DFT results

r2SCAN + transition-state theory run on interstitial H in amorphous Ga-Zn oxide (Ga:Zn = 1:1), 162-atom sample no. 3 (remark: a learned potential made the glass; the activation energy is too high, to judge by measurements) finished: log10 D_eff [cm²/s] (T = 100 °C, E_F = CBM, trapping at q = -1) = -17.6, log10 D_eff [cm²/s] (T = 200 °C, E_F = CBM, trapping at q = -1) = -13.9, log10 D_eff [cm²/s] (T = 300 °C, E_F = CBM, trapping at q = -1) = -11.6, log10 D_eff [cm²/s] (T = 400 °C, E_F = CBM, trapping at q = -1) = -9.9
DD-PBE0 + transition-state theory with r2SCAN prefactors run on H at an interstitial site in a-InGaZnO4, independent structural model 1 with 168 atoms (remark: a learned potential made the glass; the activation energy is too high, to judge by measurements; the highest saddle's energy is only estimated) finished: lg(D / cm² s⁻¹) at 100 °C for q = +1 = -18.9, lg(D / cm² s⁻¹) at 200 °C for q = +1 = -14.9, lg(D / cm² s⁻¹) at 300 °C for q = +1 = -12.3, lg(D / cm² s⁻¹) at 400 °C for q = +1 = -10.5
HISS + transition-state theory with r2SCAN prefactors run on interstitial H in amorphous In-Ga-Zn oxide (In:Ga:Zn = 2:1:1), 171-atom sample no. 6 (remark: a learned potential made the glass; the activation energy is too high, to judge by measurements) finished: lg(D / cm² s⁻¹) at 100 °C for q = +1 = -18.6, lg(D / cm² s⁻¹) at 200 °C for q = +1 = -14.8, lg(D / cm² s⁻¹) at 300 °C for q = +1 = -12.3, lg(D / cm² s⁻¹) at 400 °C for q = +1 = -10.6
HSE06 + transition-state theory with r2SCAN prefactors run on oxygen vacancy (V_O) in amorphous indium gallium oxide with In:Ga = 3:1, independent structural model 3 with 180 atoms (remark: a learned potential made the glass; not checked against measurements) finished: log10 D_eff [cm²/s] (T = 200 °C, E_F = CBM, trapping at q = 0) = -14.9, log10 D_eff [cm²/s] (T = 300 °C, E_F = CBM, trapping at q = 0) = -12.5
HISS + transition-state theory with r2SCAN prefactors run on a-In-Zn-O (In:Zn = 1:5) containing an H_i defect, mean over samples (remark: a learned potential made the glass; the activation energy is too high, to judge by measurements) finished: lg(D / cm² s⁻¹) at 100 °C for q = +1 = -17.8, lg(D / cm² s⁻¹) at 200 °C for q = +1 = -14.3, lg(D / cm² s⁻¹) at 300 °C for q = +1 = -12.1, lg(D / cm² s⁻¹) at 400 °C for q = +1 = -10.5
HSE06 + transition-state theory with r2SCAN prefactors run on V_O in amorphous In-Ga-Zn-O (In:Ga:Zn = 3:1:2 at. ratio), independent structural model 5 with 168 atoms (remark: a learned potential made the glass; not checked against measurements; the highest saddle's energy is only estimated) finished: log10 D_eff [cm²/s] (T = 100 °C, E_F = CBM, trapping at q = 0) = -15.2, log10 D_eff [cm²/s] (T = 200 °C, E_F = CBM, trapping at q = 0) = -12.2, log10 D_eff [cm²/s] (T = 300 °C, E_F = CBM, trapping at q = 0) = -10.4, log10 D_eff [cm²/s] (T = 400 °C, E_F = CBM, trapping at q = 0) = -9.1
r2SCAN + transition-state theory run on an O vacancy in amorphous In-Ga-Zn oxide (In:Ga:Zn = 2:1:3), 162-atom sample no. 1 (remark: a learned potential made the glass; not checked against measurements; corrected for the glass's own relaxation) finished: lg(D / cm² s⁻¹) at 100 °C for q = +2 = -26.0, lg(D / cm² s⁻¹) at 200 °C for q = +2 = -20.8, lg(D / cm² s⁻¹) at 300 °C for q = +2 = -17.5, lg(D / cm² s⁻¹) at 400 °C for q = +2 = -15.2
DD-PBE0 + transition-state theory with r2SCAN prefactors run on an O vacancy in amorphous In-Ga-Zn oxide (In:Ga:Zn = 5:1:6), 162-atom sample no. 6 (remark: a learned potential made the glass; not checked against measurements) finished: lg(D / cm² s⁻¹) at 100 °C for q = +2 = -13.4, lg(D / cm² s⁻¹) at 200 °C for q = +2 = -10.9, lg(D / cm² s⁻¹) at 300 °C for q = +2 = -9.3, lg(D / cm² s⁻¹) at 400 °C for q = +2 = -8.2
HISS + transition-state theory with r2SCAN prefactors run on V_O in amorphous In-Ga-Zn-O (In:Ga:Zn = 1:4:1 at. ratio), independent structural model 4 with 174 atoms (remark: a learned potential made the glass; not checked against measurements) finished: lg(D / cm² s⁻¹) at 100 °C for q = +2 = -19.7, lg(D / cm² s⁻¹) at 200 °C for q = +2 = -15.7, lg(D / cm² s⁻¹) at 300 °C for q = +2 = -13.2, lg(D / cm² s⁻¹) at 400 °C for q = +2 = -11.4
HISS + transition-state theory with r2SCAN prefactors run on an O vacancy in amorphous In-Ga-Zn oxide (In:Ga:Zn = 1:1:4), 156-atom sample no. 4 (remark: a learned potential made the glass; not checked against measurements) finished: log10 D_eff [cm²/s] (T = 100 °C, E_F = CBM, trapping at q = 0) = -32.3, log10 D_eff [cm²/s] (T = 200 °C, E_F = CBM, trapping at q = 0) = -25.5, log10 D_eff [cm²/s] (T = 300 °C, E_F = CBM, trapping at q = 0) = -21.1, log10 D_eff [cm²/s] (T = 400 °C, E_F = CBM, trapping at q = 0) = -18.0
DD-PBE0 + transition-state theory with r2SCAN prefactors run on V_O in amorphous In-Ga-Zn-O (In:Ga:Zn = 1:3:2 at. ratio), mean over samples (remark: a learned potential made the glass; not checked against measurements) finished: log10 D_eff [cm²/s] (T = 100 °C, E_F = CBM, trapping at q = 0) = -38.3, log10 D_eff [cm²/s] (T = 200 °C, E_F = CBM, trapping at q = 0) = -30.3, log10 D_eff [cm²/s] (T = 300 °C, E_F = CBM, trapping at q = 0) = -25.1, log10 D_eff [cm²/s] (T = 400 °C, E_F = CBM, trapping at q = 0) = -21.5
r2SCAN + transition-state theory run on an O vacancy in amorphous Ga-Zn oxide (Ga:Zn = 1:5), 150-atom sample no. 3 (remark: a learned potential made the glass; not checked against measurements) finished: lg(D / cm² s⁻¹) at 100 °C for q = +2 = -24.6, lg(D / cm² s⁻¹) at 200 °C for q = +2 = -19.8, lg(D / cm² s⁻¹) at 300 °C for q = +2 = -16.7, lg(D / cm² s⁻¹) at 400 °C for q = +2 = -14.5
DD-PBE0 + transition-state theory with r2SCAN prefactors run on H interstitial in amorphous In-Ga-Zn-O (In:Ga:Zn = 1:2:1), independent structural model 7 with 171 atoms (remark: a learned potential made the glass; the activation energy is too high, to judge by measurements) finished: log10 D_eff [cm²/s] (T = 100 °C, E_F = CBM, trapping at q = -1) = -16.8, log10 D_eff [cm²/s] (T = 300 °C, E_F = CBM, trapping at q = -1) = -11.5, log10 D_eff [cm²/s] (T = 400 °C, E_F = CBM, trapping at q = -1) = -10.1
HISS + transition-state theory with r2SCAN prefactors run on an O vacancy in amorphous In-Ga oxide (In:Ga = 1:1), 180-atom sample no. 4 (remark: a learned potential made the glass; not checked against measurements; corrected for the glass's own relaxation) finished: log10 D_eff [cm²/s] (T = 100 °C, E_F = CBM, trapping at q = 0) = -33.8, log10 D_eff [cm²/s] (T = 200 °C, E_F = CBM, trapping at q = 0) = -26.4, log10 D_eff [cm²/s] (T = 300 °C, E_F = CBM, trapping at q = 0) = -21.6, log10 D_eff [cm²/s] (T = 400 °C, E_F = CBM, trapping at q = 0) = -18.3
HSE06 + transition-state theory with r2SCAN prefactors run on H interstitial in amorphous In-Ga-Zn-O (In:Ga:Zn = 3:1:1), independent structural model 1 with 168 atoms (remark: a learned potential made the glass; the activation energy is too high, to judge by measurements) finished: lg(D / cm² s⁻¹) at 100 °C for q = +1 = -18.1, lg(D / cm² s⁻¹) at 200 °C for q = +1 = -14.6, lg(D / cm² s⁻¹) at 300 °C for q = +1 = -12.3, lg(D / cm² s⁻¹) at 400 °C for q = +1 = -10.7
DD-PBE0 + transition-state theory with r2SCAN prefactors run on an O vacancy in amorphous In-Zn oxide (In:Zn = 1:3), 153-atom sample no. 7 (remark: a learned potential made the glass; not checked against measurements; corrected for the glass's own relaxation) finished: lg(D / cm² s⁻¹) at 100 °C for q = +2 = -18.5, lg(D / cm² s⁻¹) at 200 °C for q = +2 = -15.0, lg(D / cm² s⁻¹) at 300 °C for q = +2 = -12.7, lg(D / cm² s⁻¹) at 400 °C for q = +2 = -11.2